DFT results

| formula | space group | system | method | remark | result |
|---|---|---|---|---|---|
| tetragonal potassium niobate | - | $\mathrm{Mo_{Nb}}$ center, 1-in-6 replacement | AM05 | doubtful: it includes the strain energy of another functional's geometry | substitution energy 2.04 eV |
| Zr3W3Al2C4 | P3m1 | Ta substituting for Zr (site 2 of 3), 1 in 12 | PBEsol | - | density of states within about 0.4 eV of the Fermi level 0.412 states/eV per atom |